[DFT-r2SCAN] rhombohedral Sn₅Se₂Te₃ in R3̄m, uniaxially strained by -1.2% along [0001]: average transverse strain = 0.411 %